We ran a mean-field microkinetic model on r2SCAN+rVV10//rev-vdW-DF2 (worse than guessing on published processes) on the two-step Ru(C6H6)(1,3-CHD) → CH3OH dosing sequence for thermal atomic layer deposition of Ru on the (0001) face of Ru (doses: 10 Pa for 2 s then 100 Pa for 10 s, with 5 s purges, chd: 1,3-cyclohexadiene) (remark: this model missed its lab check; the model has no sink for the precursor's carbon, so any that stays limits growth; no growth of Ru, with solid C favoured; that may be false, as this functional puts deposition too far uphill; a gap in growth may be false, as a full layer can jam in the model) and found that its net areal density of Ru atoms added per cycle at 100 °C is 0.00 atoms/nm².